Na interstitial in a-GeS2, charge +1, mean over cells / r2SCAN (remark: a learned potential made the glass) / Bader charge of sodium (Na) at the saddle point of the diffusion hop: 0.89 e / total magnetization at the diffusion saddle point: 0.0 μ_B / NN distance of Na (migration transition state, TS): 2.68 angstrom / host strain energy at the saddle point of the hop: 0.06 eV